Simulation summary

crystal, system, functional, remark, shortest Ti–Cl bond length [Å], length of the longest titanium–chlorine bond [Å], closest Ti–Co contact distance to the surface [Å], longest Ti–Co bond length to the surface [Å], perpendicular height above the outermost heavy atom of the adsorbate-free substrate [Å]
bare (0001)-oriented cobalt surface, "Ti atom (in Cl3Ti; bonded to 3 Cl, and to 2 Co of the surface) of the adsorbed product of the step TiCl4 → TiCl3* + Cl*, adsorbed at a surface density of 1.19 × 10¹⁴ per cm²", r2SCAN+rVV10, the product may have lower forms, 2.28, 2.29, 2.14, 3.05, 2.0